Within r2SCAN+rVV10, a (201) slab of Sc4S3 (space group Cmmm) is found to have a WF of 2.9 eV.
A (021) slab of GeIr2O6 (space group C2/m) was studied in r2SCAN+rVV10, where its surface formation energy equals 1.8 J m⁻².